First-principles data

compound	space group	system	method	remark	result
In3Rh2La3	P31m, no. 157	point defect Hg_In, substituted fraction x = 1/9	r2SCAN meta-GGA	-	substitution energy 0.04 eV
PrLi3Sb2	P-3m1, no. 164	-	MS-B86bl	-	computed band gap E_g 0.00 eV
SrRhGa	P4/nmm	(101) surface, 3.7 Å film	HSE06 hybrid DFT	-	computed band gap E_g 0.00 eV
RhLaBa2O6 (110)	Fm-3m, no. 225	6.0-Å-thick slab	DFT (PBEsol)	-	E_vac − E_CBM 3.39 eV
Ti2HfCr3N6	P3m1, no. 156	neutral point defect Vac_Cr (site 1 of 3), 48-atom simulation cell, with respect to the elemental phases	SevenNet-l3i5 (machine-learned potential)	-	defect formation enthalpy ΔH_f 0.24 eV
Ca2Cu2AsSb	P-6m2	(11-20) surface, 8.6 Å film	HSE06 hybrid DFT	-	E_vac − E_CBM 2.98 eV
NiAgO2	-	(100) thin film, about 10 Å thick, orientation given in the ordered crystal's axes, with selenium in place of the outermost oxygen	HISS	-	computed band gap E_g 0.00 eV
PdPbBa2O4	I4/mmm, no. 139	-	MACE-MPA-0 (machine-learned potential)	-	single-crystal elastic constant C44 21.34 GPa; maximum zone-centre phonon frequency ω_max of the modelled cell 476.6 cm-1; Hill-averaged Poisson ratio 0.313; polycrystalline longitudinal elastic wave velocity v_l 4.017 km s⁻¹; S-wave velocity of the polycrystalline material 2.097 km s⁻¹; Debye temperature Θ_D from the average sound velocity 265.6 K
RhSrNaF6	P312, no. 149	-	HSE06 hybrid DFT	-	a 5.538 angstrom; lattice parameter c 5.160 angstrom
RhLiRb2H6 (11-20)	P-3m1, no. 164	5.9-Å-thick slab	HISS	-	computed band gap E_g 4.18 eV
Al2Ga3N2As3 (11-20)	R3m, no. 160	7.3-Å-thick slab	HSE06 hybrid DFT	-	valence band maximum below the vacuum level 5.52 eV
Al6Ga10PSe13S2	P3m1, no. 156	dopants on mutually distant sites	DFT-LDA	doubtful: it includes the strain energy of another functional's geometry	binding energy E_b of the defect pair (negative for attraction) -0.363 eV
CdVI4	C2/m, no. 12	-	v2-sregTM	-	magnetic moment per atom 0.50 μB/atom
Al4Ni2ScCa (010)	Amm2, no. 38	4.0-Å-thick slab	HISS	-	work function 3.42 eV
ordered BaMnRhAs1.5P0.5	C2, no. 5	-	PET-OMat-S (machine-learned potential)	-	VRH shear modulus G 31.38 GPa; VRH-averaged elastic modulus E 77.06 GPa; maximum zone-centre phonon frequency ω_max of the modelled cell 347.6 cm-1; mixing energy relative to BaMnRhP2 and BaMnRhAs2 in the I-4m2 structure 8.577 meV per atom; Hill-averaged Poisson ratio 0.228; polycrystalline longitudinal elastic wave velocity v_l 3.658 km s⁻¹
ZnHf2	I4/mmm, no. 139	-	AM05	-	mean density of states in a window of roughly ±0.4 eV centred on E_F 0.732 states/eV per atom
PbO2 (001)	Pnma, no. 62	5.6-Å-thick slab	r2SCAN meta-GGA	-	valence band maximum below the vacuum level 7.52 eV
Ga3PtLa (100)	I4mm, no. 107	8.7-Å-thick slab	HSE06 hybrid DFT	doubtful: it includes the strain energy of another functional's geometry	surface energy γ 1.21 J m-2
monoclinic BiBaO3	C2/m, no. 12	point defect La_Ba, substituted fraction x = 1/6	DFT (PBEsol)	-	mean density of states in a window of roughly ±0.4 eV centred on E_F 0.118 states/eV per atom
Zr6CN2	P-31m	(10-10) surface, 9.8 Å film	r2SCAN meta-GGA	-	mean nearest-neighbour (NN) spacing 2.189 angstrom; slab thickness between the outermost nuclei 8.169 angstrom; minimum atomic pair distance r_min 2.085 angstrom
Al2Sc (10-10)	P63/mmc, no. 194	9.2-Å-thick slab	r2SCAN meta-GGA	-	mean nearest-neighbour (NN) spacing 2.766 angstrom; slab thickness between the outermost nuclei 8.060 angstrom; minimum atomic pair distance r_min 2.507 angstrom
CaMnF6	Fm-3m	-	PET-OMat-S (machine-learned potential)	-	polycrystalline longitudinal elastic wave velocity v_l 6.141 km s⁻¹; S-wave velocity of the polycrystalline material 3.238 km s⁻¹; Debye temperature Θ_D from the average sound velocity 417.0 K
ordered SrMg0.5Zn0.5	P4/mmm, no. 123	point defect Li_Zn, Li doping level: 25%	DFT-LDA	-	mean density of states in a window of roughly ±0.4 eV centred on E_F 0.846 states/eV per atom
Ga2Ti5N3	R-3m, no. 166	point defect Hf_Ti (site 1 of 3), Hf doping level: 20%	DFT-LDA	-	mean density of states in a window of roughly ±0.4 eV centred on E_F 0.462 states/eV per atom